bare monoclinic-phase ZrO2 (-111) substrate, Si atom (bonded to H and 3 N, and to O of the surface) of intact adsorbed SiH(NMe2)3, coverage = 0.75/nm2 / r2SCAN ΔSCF on r2SCAN+rVV10 geometries (remark: not checked against measurements) / Si 2p3/2 BE shift relative to Si bonded to H and 3 N in gaseous SiH(NMe2)3: -0.22 eV / initial-state part of the Si 2p3/2 shift (relative to Si bonded to H and 3 N in gaseous SiH(NMe2)3): 1.10 eV / final-state (screening) part of the Si 2p3/2 shift (relative to Si bonded to H and 3 N in gaseous SiH(NMe2)3): -1.32 eV
clean Cu(111), Si atom (bonded to 3 F, and to Cu of the surface) of intact adsorbed SiF3, coverage = 1.14/nm2 / PBEsol ΔSCF on r2SCAN+rVV10 geometries (remark: not checked against measurements) / work-function-corrected Si 2p3/2 binding energy shift vs. Si with 4 bonded H neighbours in SiH4 vapour (Φ of the adsorbate-free surface added): -0.56 eV
hydroxylated monoclinic HfO2(001), with 7.6 bridging OH per nm², Si atom (in Cl5Si2; bonded to 2 Cl and Si, and to 3 O of the surface) of the adsorbed product of the step O-H* + Si2Cl6 → O-Si(SiCl3)Cl2* + HCl (SiCl3 = trichlorosilyl), coverage 0.95 per nm² / PBEsol ΔSCF on r2SCAN+rVV10 geometries (remark: not checked against measurements; the product may have lower forms) / Si 2p3/2 XPS chemical shift referenced to the Si atom bonded to Si and 3 Cl in the free Si2Cl6 molecule: -2.03 eV
(2×1)-reconstructed Si0.5Ge0.5(100) with each dimer atom capped by a single H, Si atom (in Cl5Si2; bonded to 3 Cl and Si) of the adsorbed product of the step Si-H* + Si2Cl6 → Si-Si(SiCl3)Cl2* + HCl (SiCl3 = trichlorosilyl), coverage = 0.82/nm2 / HSE06 ΔSCF on r2SCAN+rVV10 geometries (remark: not checked against measurements; one random arrangement of the alloy; the product may have lower forms) / Si 2p3/2 XPS chemical shift referenced to the Si atom bonded to Si and 3 Cl in the free Si2Cl6 molecule: -1.77 eV
θ-TaN(0001), with a full layer of NH in the places of the next N, Si atom (in C3H9Si; bonded to 3 C, and to N of the surface) of the adsorbed product of the step N-H* + SiMe3(NMe2) → N-SiMe3* + HNMe2, coverage = 1.12/nm2 / r2SCAN ΔSCF on r2SCAN+rVV10 geometries (remark: not checked against measurements; an idealized termination; the program warned about the relaxation's electronic state; the slab is probably too thin, so it may be 0.4 eV off; the product may have lower forms; the hole is probably overscreened in this small cell) / core-level Si 2p3/2 binding-energy shift (relative to Si bonded to N and 3 C in gaseous SiMe3(NMe2), after adding the adsorbate-free surface's work function): -2.49 eV / final-state (screening) part of the Si 2p3/2 shift (relative to Si bonded to N and 3 C in gaseous SiMe3(NMe2), after adding the adsorbate-free surface's work function): -1.94 eV
silanol-terminated SiO2 (α-cristobalite, (101) face) with 4.9 single ≡Si–OH sites per nm², Si atom (in H5O3Si2; bonded to 3 H and Si) of the adsorbed product of the step O-SiH2(SiH3)* + O3 → O-SiH(SiH3)(OOOH)* (earlier: Si3H8 binds at O-H and loses SiH3 as SiH4), coverage = 0.61/nm2 / PBEsol ΔSCF on r2SCAN+rVV10 geometries (remark: not checked against measurements; the product may have lower forms) / Si 2p3/2 XPS chemical shift referenced to the Si atom bonded to Si and 3 H in the free Si3H8 molecule: -0.50 eV
GaAs(100)-(2×2), ending in As dimers with one H each, Si atom (in C5H16NSi, which has no bond to the surface; bonded to 3 C and N) of reacted SiMe3(NMe2) (turned into C5H16NSi (with H from the slab, with no bond to the surface)), coverage 0.78 per nm² / HSE06 ΔSCF on r2SCAN+rVV10 geometries (remark: not checked against measurements; other products may be lower) / Si 2p3/2 BE shift relative to gas-phase TMSDMA (Si bonded to N and 3 C): 1.26 eV
clean β-Ga2O3(010) surface, Si atom (in C3H9Si; bonded to 3 C, and to O of the surface) of reacted SiMe3Cl (split into C3H9Si (on O) and Cl (on Ga)), coverage = 0.73/nm2 / PBEsol ΔSCF on r2SCAN+rVV10 geometries (remark: not checked against measurements; the surface is metastable, as it has a lower form; other products may be lower) / Si 2p3/2 XPS chemical shift vs. Si bonded to 3 C and one Cl in gas-phase TMCS: -0.14 eV
clean (110)-oriented InP surface, Si atom (in ClH2Si; bonded to 2 H and Cl, and to P of the surface) of reacted SiH2Cl2 (split into ClH2Si (on P) and Cl (on In)), coverage = 0.68/nm2 / HSE06 ΔSCF on r2SCAN+rVV10 geometries (remark: not checked against measurements; other products may be lower) / Si 2p3/2 binding energy shift with respect to Si bound to 2 H and 2 Cl atoms in gaseous SiH2Cl2: -2.33 eV
fluorinated wurtzite ZnO(10-10) with 11.9 F per nm², Si atom (in C3H9Si; bonded to 3 C, and to F of the surface) of reacted SiMe3Cl (split into C3H9Si (on F) and Cl (on Zn)), coverage = 0.75/nm2 / r2SCAN ΔSCF on r2SCAN+rVV10 geometries (remark: not checked against measurements; the surface is metastable, as it has a lower form; other products may be lower) / Si 2p3/2 XPS chemical shift vs. Si bonded to 3 C and one Cl in gas-phase TMCS: 0.31 eV / initial state contribution to the Si 2p3/2 XPS shift relative to Si bonded to 3 C and Cl in SiMe3Cl vapour: 0.92 eV / screening part of the silicon 2p3/2 chemical shift, ref. Si bound to 3 C and Cl in gaseous TMCS: -0.61 eV
clean Rh(111), Si atom (in SiH; bonded to H, and to 3 Rh of the surface) of the adsorbed product of the step SiH2Cl* → SiH2* + Cl* (earlier: SiH2Cl2 dissociates at its bond to Cl), coverage = 1.01/nm2 / RPBE ΔSCF on r2SCAN+rVV10 geometries (remark: not checked against measurements; the product may have lower forms) / Si 2p3/2 CLS (reference: Si bonded to 2 H and 2 Cl in SiH2Cl2 gas, adsorbate-free surface WF added): -4.61 eV
Ru(0001) surface with a monolayer of hydrogen adsorbed at fcc hollow sites, Si atom (in a molecule with no bond to the surface; bonded to 2 N and 2 C) of intact adsorbed SiMe2(NMe2)2, coverage = 0.99/nm2 / r2SCAN ΔSCF on r2SCAN+rVV10 geometries (remark: not checked against measurements; at best metastable, as a reacted form is lower; the hole is probably overscreened in this small cell) / core-level Si 2p3/2 binding-energy shift (relative to Si bonded to 2 N and 2 C in gaseous SiMe2(NMe2)2, after adding the adsorbate-free surface's work function): -0.25 eV / final-state (screening) part of the Si 2p3/2 shift (relative to Si bonded to 2 N and 2 C in gaseous SiMe2(NMe2)2, after adding the adsorbate-free surface's work function): -1.40 eV
clean Pd(111), Si atom (in H6NSi3; bonded to 2 H and N, and to 3 Pd of the surface; one of 3 alike) of reacted trisilylamine (split into H6NSi3 (on Pd) and 3 × H (on Pd)), coverage = 0.95/nm2 / RPBE ΔSCF on r2SCAN+rVV10 geometries (remark: not checked against measurements; other products may be lower) / Si 2p3/2 CLS (reference: Si bonded to 3 H and N in SiH3(NSi2H6) gas, WF of the adsorbate-free surface added): -1.82 eV
am-Al2O3 with a surface OH concentration of 7.2 per nm², Si atom (in a molecule with no bond to the surface; bonded to 3 H and N) of intact adsorbed SiH3(NiPr2), coverage = 0.90/nm2 / PBEsol ΔSCF on r2SCAN+rVV10 geometries (remark: not checked against measurements; one small patch, and a learned potential made the glass; the surface is metastable, as it has a lower form) / Si 2p3/2 photoelectron binding-energy shift ΔEb, taking Si bonded to 3 H and N in gaseous SiH3(NiPr2) as zero: -0.32 eV
gaseous trisilane (Si3H8), Si atom (bonded to 3 H and Si; one of 2 alike), gas phase, single molecule / CCSD(T) with a fixed core hole on r2SCAN+rVV10 geometries / Si 2p3/2 binding energy shift relative to Si bonded to 4 H in gas-phase SiH4: -0.63 eV
p(2×1)-O/Mo(110) (0.5 ML, threefold hollow), Si atom (in C8H21N2Si; bonded to H and 2 N, and to O of the surface) of reacted SiH2(NHtBu)2 (split into C8H21N2Si (on O) and H (on Mo)), coverage = 0.55/nm2 / RPBE ΔSCF on r2SCAN+rVV10 geometries (remark: not checked against measurements; other products may be lower) / core-level Si 2p3/2 binding-energy shift (relative to Si bonded to 2 H and 2 N in gaseous SiH2(NHtBu)2, after adding the adsorbate-free surface's work function): 0.46 eV
bare In0.5Ga0.5As(110), Si atom (in Cl5Si2; bonded to 2 Cl and Si, and to As of the surface) of reacted Si2Cl6 (split into Cl5Si2 (on As) and Cl (on Ga)), coverage 0.69 per nm² / PBEsol ΔSCF on r2SCAN+rVV10 geometries (remark: not checked against measurements; the alloy is an ordered stand-in; other products may be lower) / Si 2p3/2 XPS chemical shift referenced to the Si atom bonded to Si and 3 Cl in the free Si2Cl6 molecule: -2.33 eV
am-Ta2O5 with a surface OH concentration of 4.7 per nm², Si atom (in Cl3Si; bonded to 3 Cl, and to O of the surface) of reacted SiCl4 (split into Cl3Si (on O) and Cl (with no bond to the surface)), coverage = 0.79/nm2 / HSE06 ΔSCF on r2SCAN+rVV10 geometries (remark: not checked against measurements; one small patch, and a learned potential made the glass; the surface is metastable, as it has a lower form; other products may be lower) / Si 2p3/2 binding energy shift relative to Si bonded to 4 Cl in gas-phase SiCl4: -2.64 eV
clean (110)-oriented InAs surface, Si atom (in C3H9Si; bonded to 3 C, and to As of the surface) of the adsorbed product of the step SiMe3(NMe2) → SiMe3* + NMe2*, coverage = 0.64/nm2 / r2SCAN ΔSCF on r2SCAN+rVV10 geometries (remark: not checked against measurements; the product may have lower forms) / Si 2p3/2 BE shift relative to gas-phase TMSDMA (Si bonded to N and 3 C): -0.90 eV / initial-state contribution to the Si 2p3/2 XPS shift relative to Si bonded to N and 3 C in the isolated SiMe3(NMe2) molecule: 1.11 eV / screening-induced part of the Si 2p3/2 core-level shift relative to the Si bonded to N and 3 C in free Me3SiNMe2 molecules: -2.01 eV
am-InGaZnO4 with a surface OH concentration of 6.9 per nm², Si atom (bonded to 2 H and 2 N, and to O of the surface) of intact adsorbed SiH2(NEt2)2, coverage = 0.43/nm2 / HSE06 ΔSCF on r2SCAN+rVV10 geometries (remark: not checked against measurements; one small patch, and a learned potential made the glass; the surface is metastable, as it has a lower form; at best metastable, as a reacted form is lower; a bond of the surface opens) / ΔBE Si 2p3/2 vs. isolated SiH2(NEt2)2 molecule (Si bonded to 2 H and 2 N): -0.78 eV